Simulation summary

At the HSE06 at r2SCAN's lattice level, Mg on Si's site next to vanadium (V, which isn't a vacancy) on Si's site in 4H-SiC [P63mc] (4H polytype, charge -2, C1 symmetry) shows a mean distance from Mg to 4 C neighbours (for the defect's Mg) of 2.091 Å.